Calculated properties

Compound & Method & Remark & log10(k$_{1}$/s⁻¹), forward step, T = 200 °C & log10(k$_{1}$/s⁻¹), forward step, T = 300 °C & log10(k$_{1}$/s⁻¹), forward step, T = 400 °C & log10 of the site-normalized backward rate constant in s⁻¹ at unit coverages, 300 °C \\
\hline
the reaction CHOH* → CH* + OH* on Ru(10-11) & harmonic transition-state theory on optB88-vdW//rev-vdW-DF2 & the same calculation in rev-vdW-DF2 missed its lab check on barriers & 11.0 & 11.4 & 11.6 & -4.2 \\